First-principles data

CaIrSi3 (space group I4mm) / Eliashberg theory (on r2SCAN's linear response, with PBEsol's spin-orbit correction) / ξ0 (clean limit, r2SCAN + any SOC correction) 129 nm / r2SCAN λ⟨ω²⟩ with spin-orbit correction where applied 419 meV² / logarithmic moment ω_log of the Eliashberg spectral function at the r2SCAN level, after any spin-orbit correction 20.0 meV
La2Au3Al4Ge (space group P4mm), spin-orbit: if heavy / Eliashberg theory (on r2SCAN's linear response, with PBEsol's spin-orbit correction) / ξ0 (clean limit, r2SCAN + any SOC correction) 675 nm / r2SCAN λ⟨ω²⟩ with spin-orbit correction where applied 170 meV²
ScHf2N3 (space group P-3m1, trigonal) / Eliashberg theory (on r2SCAN's linear response, with PBEsol's spin-orbit correction) / ξ0 (clean limit, r2SCAN + any SOC correction) 185 nm / r2SCAN λ⟨ω²⟩ with spin-orbit correction where applied 1018 meV² / logarithmically averaged phonon energy ħω_log 29.6 meV
HfZrN2 (space group R-3m, rhombohedral) / Eliashberg theory (on r2SCAN's linear response, with PBEsol's spin-orbit correction) / ξ0 (clean limit, r2SCAN + any SOC correction) 52 nm / r2SCAN λ⟨ω²⟩ with spin-orbit correction where applied 1164 meV² / logarithmic moment ω_log of the Eliashberg spectral function at the r2SCAN level, after any spin-orbit correction 25.9 meV
Ba3OTe (space group Pm-3m, cubic) / Eliashberg theory (on r2SCAN's linear response, with PBEsol's spin-orbit correction) / ξ0 (clean limit, r2SCAN + any SOC correction) 208 nm / r2SCAN λ⟨ω²⟩ with spin-orbit correction where applied 89 meV² / logarithmic moment ω_log of the Eliashberg spectral function at the r2SCAN level, after any spin-orbit correction 7.8 meV
Hf2GeN (space group P6_3/mmc, hexagonal) / Eliashberg theory (on r2SCAN's linear response, with PBEsol's spin-orbit correction) / ξ0 (clean limit, r2SCAN + any SOC correction) 310 nm / r2SCAN λ⟨ω²⟩ with spin-orbit correction where applied 379 meV² / logarithmic moment ω_log of the Eliashberg spectral function at the r2SCAN level, after any spin-orbit correction 15.5 meV
LaPt6B2 (space group R-3m, rhombohedral), spin-orbit: if heavy / Eliashberg theory (on r2SCAN's linear response, with PBEsol's spin-orbit correction) / ξ0 (clean limit, r2SCAN + any SOC correction) 2178 nm / electron–phonon coupling constant times mean square phonon energy 278.6 meV²
Ta2Nb3Mo2 (space group R-3m, rhombohedral) / Eliashberg theory (on r2SCAN's linear response, with PBEsol's spin-orbit correction) / ξ0 (clean limit, r2SCAN + any SOC correction) 103 nm / r2SCAN λ⟨ω²⟩ with spin-orbit correction where applied 251 meV² / logarithmic moment ω_log of the Eliashberg spectral function at the r2SCAN level, after any spin-orbit correction 16.3 meV
rock-salt ThN (space group Fm-3m) / Eliashberg theory (on r2SCAN's linear response, with PBEsol's spin-orbit correction) / ξ0 (clean limit, r2SCAN + any SOC correction) 67 nm / r2SCAN λ⟨ω²⟩ with spin-orbit correction where applied 567 meV² / logarithmically averaged phonon energy ħω_log 20.6 meV
kotulskite (PdTe) (space group P63/mmc) / Eliashberg theory (on r2SCAN's linear response, with PBEsol's spin-orbit correction) / ξ0 (clean limit, r2SCAN + any SOC correction) 102 nm / r2SCAN λ⟨ω²⟩ with spin-orbit correction where applied 96 meV² / logarithmically averaged phonon energy ħω_log 9.3 meV
Ta2V3Ge (space group P6_3/mmc, hexagonal) / Eliashberg theory (on r2SCAN's linear response, with PBEsol's spin-orbit correction) / ξ0 (clean limit, r2SCAN + any SOC correction) 11 nm / r2SCAN λ⟨ω²⟩ with spin-orbit correction where applied 468 meV² / logarithmically averaged phonon energy ħω_log 18.1 meV
CaTa2Al4 (space group I4/mmm, tetragonal), spin-orbit: if heavy / Eliashberg theory (on r2SCAN's linear response, with PBEsol's spin-orbit correction) / ξ0 (clean limit, r2SCAN + any SOC correction) 3524 nm / r2SCAN λ⟨ω²⟩ with spin-orbit correction where applied 205 meV²
Pd2Te (space group Cmc21), spin-orbit: if heavy / Eliashberg theory (on r2SCAN's linear response, with PBEsol's spin-orbit correction) / ξ0 (clean limit, r2SCAN + any SOC correction) 102 nm / relative spread of the superconducting gap over the Fermi surface (r2SCAN, with any SOC correction) 32 % / r2SCAN λ⟨ω²⟩ with spin-orbit correction where applied 66 meV²
Y2Ir2Si (space group C2/c) / Eliashberg theory (on r2SCAN's linear response, with PBEsol's spin-orbit correction) / ξ0 (clean limit, r2SCAN + any SOC correction) 89 nm / r2SCAN λ⟨ω²⟩ with spin-orbit correction where applied 157 meV² / logarithmic moment ω_log of the Eliashberg spectral function at the r2SCAN level, after any spin-orbit correction 12.1 meV
Y2Re3Ru (space group P6_3/mmc, hexagonal) / Eliashberg theory (on r2SCAN's linear response, with PBEsol's spin-orbit correction) / ξ0 (clean limit, r2SCAN + any SOC correction) 57 nm / electron–phonon coupling constant times mean square phonon energy 179.9 meV² / logarithmic moment ω_log of the Eliashberg spectral function at the r2SCAN level, after any spin-orbit correction 13.8 meV
TiTa6W5 (space group Amm2, orthorhombic), spin-orbit: if heavy / Eliashberg theory (on r2SCAN's linear response, with PBEsol's spin-orbit correction) / ξ0 (clean limit, r2SCAN + any SOC correction) 296 nm / r2SCAN λ⟨ω²⟩ with spin-orbit correction where applied 162 meV²
Tl5Pb4 (space group I4/mmm, tetragonal) / Eliashberg theory (on r2SCAN's linear response, with PBEsol's spin-orbit correction) / ξ0 (clean limit, r2SCAN + any SOC correction) 58 nm / r2SCAN λ⟨ω²⟩ with spin-orbit correction where applied 37 meV² / logarithmically averaged phonon energy ħω_log 3.85 meV
Pt3Tl (space group Pm-3m, cubic), spin-orbit: if heavy / Eliashberg theory (on r2SCAN's linear response, with PBEsol's spin-orbit correction) / ξ0 (clean limit, r2SCAN + any SOC correction) 309 nm / r2SCAN λ⟨ω²⟩ with spin-orbit correction where applied 55 meV²
Hf2PbC (space group P63/mmc), spin-orbit: if heavy / Eliashberg theory (on r2SCAN's linear response, with PBEsol's spin-orbit correction) / ξ0 (clean limit, r2SCAN + any SOC correction) 1848 nm / r2SCAN λ⟨ω²⟩ with spin-orbit correction where applied 317 meV²
HgSb2 (space group P-3m1, trigonal) / Eliashberg theory (on r2SCAN's linear response, with PBEsol's spin-orbit correction) / ξ0 (clean limit, r2SCAN + any SOC correction) 273 nm / r2SCAN λ⟨ω²⟩ with spin-orbit correction where applied 58 meV² / logarithmic moment ω_log of the Eliashberg spectral function at the r2SCAN level, after any spin-orbit correction 6.3 meV
Zr2Ta2C3 (space group C2/m, monoclinic), spin-orbit: if heavy / Eliashberg theory (on r2SCAN's linear response, with PBEsol's spin-orbit correction) / ξ0 (clean limit, r2SCAN + any SOC correction) 553 nm / r2SCAN λ⟨ω²⟩ with spin-orbit correction where applied 852 meV²
Pd3Te8 (space group R-3, rhombohedral) / Eliashberg theory (on r2SCAN's linear response, with PBEsol's spin-orbit correction) / ξ0 (clean limit, r2SCAN + any SOC correction) 237 nm / r2SCAN λ⟨ω²⟩ with spin-orbit correction where applied 80 meV² / logarithmic moment ω_log of the Eliashberg spectral function at the r2SCAN level, after any spin-orbit correction 9.6 meV
HfTi4N4 (space group I4/m, tetragonal) / Eliashberg theory (on r2SCAN's linear response, with PBEsol's spin-orbit correction) / ξ0 (clean limit, r2SCAN + any SOC correction) 43 nm / r2SCAN λ⟨ω²⟩ with spin-orbit correction where applied 1215 meV² / logarithmically averaged phonon energy ħω_log 32.7 meV
In3Te2S2 (space group C2/m, monoclinic) / Eliashberg theory (on r2SCAN's linear response, with PBEsol's spin-orbit correction) / ξ0 (clean limit, r2SCAN + any SOC correction) 65 nm / r2SCAN λ⟨ω²⟩ with spin-orbit correction where applied 146 meV² / logarithmic moment ω_log of the Eliashberg spectral function at the r2SCAN level, after any spin-orbit correction 8.4 meV
HfZr5N4 (space group C2/m) / Eliashberg theory (on r2SCAN's linear response, with PBEsol's spin-orbit correction) / ξ0 (clean limit, r2SCAN + any SOC correction) 96 nm / r2SCAN λ⟨ω²⟩ with spin-orbit correction where applied 643 meV² / logarithmic moment ω_log of the Eliashberg spectral function at the r2SCAN level, after any spin-orbit correction 22.5 meV
Sc2TeI2 (space group R-3m) / Eliashberg theory (on r2SCAN's linear response, with PBEsol's spin-orbit correction) / ξ0 (clean limit, r2SCAN + any SOC correction) 112 nm / r2SCAN λ⟨ω²⟩ with spin-orbit correction where applied 95 meV² / logarithmic moment ω_log of the Eliashberg spectral function at the r2SCAN level, after any spin-orbit correction 7.6 meV
Ta5W2 (space group R-3m, rhombohedral) / Eliashberg theory (on r2SCAN's linear response, with PBEsol's spin-orbit correction) / ξ0 (clean limit, r2SCAN + any SOC correction) 219 nm / electron–phonon coupling constant times mean square phonon energy 153.2 meV² / logarithmic moment ω_log of the Eliashberg spectral function at the r2SCAN level, after any spin-orbit correction 14.5 meV
YTa2Ru3 (space group P-3m1, trigonal), spin-orbit: if heavy / Eliashberg theory (on r2SCAN's linear response, with PBEsol's spin-orbit correction) / ξ0 (clean limit, r2SCAN + any SOC correction) 86 nm / relative spread of the superconducting gap over the Fermi surface (r2SCAN, with any SOC correction) 100 % / r2SCAN λ⟨ω²⟩ with spin-orbit correction where applied 146 meV²
W2B (space group I4/m, tetragonal), spin-orbit: if heavy / Eliashberg theory (on r2SCAN's linear response, with PBEsol's spin-orbit correction) / ξ0 (clean limit, r2SCAN + any SOC correction) 81 nm / relative spread of the superconducting gap over the Fermi surface (r2SCAN, with any SOC correction) 29 % / r2SCAN λ⟨ω²⟩ with spin-orbit correction where applied 510 meV²
HfB (space group Cmcm, orthorhombic), spin-orbit: if heavy / Eliashberg theory (on r2SCAN's linear response, with PBEsol's spin-orbit correction) / ξ0 (clean limit, r2SCAN + any SOC correction) 3650 nm / r2SCAN λ⟨ω²⟩ with spin-orbit correction where applied 505 meV²
Sr3Ag6Sn5 (space group Immm, orthorhombic), spin-orbit: if heavy / Eliashberg theory (on r2SCAN's linear response, with PBEsol's spin-orbit correction) / ξ0 (clean limit, r2SCAN + any SOC correction) 481 nm / electron–phonon coupling constant times mean square phonon energy 58.6 meV²
TaNb4C4 (space group C2/m, monoclinic), spin-orbit: if heavy / Eliashberg theory (on r2SCAN's linear response, with PBEsol's spin-orbit correction) / ξ0 (clean limit, r2SCAN + any SOC correction) 395 nm / r2SCAN λ⟨ω²⟩ with spin-orbit correction where applied 859 meV²